First-principles data

PET-OMat-S (machine-learned potential) predicts that MnMgO<sub>2</sub> (space group P3m1) (remark: not the ground state) has a bulk modulus K of 107 GPa.